Simulation summary

Calculations on a neutral Ru-on-Zn antisite in RuCu3Zn4 in P4/mmm (32-atom cell, from the pure elements) with LDA (remark: doubtful: it includes the strain energy of another functional's geometry) yield a ΔE_f of 1.1 eV.
Calculations on a neutral vacancy on the rubidium sublattice (VRb) (site 2 of 2) in ordered Rb0.8K0.2I in Immm, #71 (pure-element reservoirs, 30-atom supercell) with GGA-PBEsol (remark: doubtful) yield a ΔE_f of 4.4 eV.
Calculations on a neutral Ga-on-La antisite in LaCu2GaGe in I4mm (25-atom cell, from the pure elements) with HSE (remark: doubtful: it includes the strain energy of another functional's geometry) yield a ΔE_f of 4.1 eV.
Calculations on a neutral vacancy on the gallium sublattice (VGa) in ordered In0.5Ga0.25Al0.25As in P-4m2, #115 (pure-element reservoirs, 32-atom supercell) with GGA-PBEsol yield a ΔE_f of 3.1 eV.
Calculations on a neutral vacancy on the tungsten sublattice (VW) (next to 1 Nb and 7 Ta) in Ta5NbW6 in Immm, #71 (pure-element reservoirs, 24-atom supercell) with GGA-PBEsol yield a ΔE_f of 3.4 eV.
With PET-MAD-S 1.6+D3(BJ) (machine-learned potential), we obtain for a neutral vacancy on the selenium sublattice (VSe) (site 1 of 2) in ordered InTe0.5Se0.5 in P3m1, #156 (pure-element reservoirs, 32-atom supercell) a ΔE_f of 3.1 eV.
With HSE, we obtain for a neutral vacancy on the germanium sublattice (VGe) (site 3 of 4) in Y3Mn2Ge7 in P2/m, #10 (pure-element reservoirs, 24-atom supercell) (remark: doubtful: it includes the strain energy of another functional's geometry) a ΔE_f of -2.7 eV.
Calculations on a neutral vacancy on the gold sublattice (VAu) in ZrAuGa2 in P4/mmm, #123 (pure-element reservoirs, 32-atom supercell) with GGA-PBEsol yield a ΔE_f of 1.6 eV.